Computed values

## freestanding (100)-oriented ZrO₂ thin film 6 cation layers thick, cut from the ferroelectric orthorhombic Pca2_1 phase, polar axis [001], replacements of 3 O by 2 N, 1 per side per 26 Å² cell
HSE06 on r2SCAN+rVV10 geometries results
remark: not checked against measurements; the k-mesh can miss a band edge
bulk-referenced electron affinity (average of the two surfaces): 3.25 eV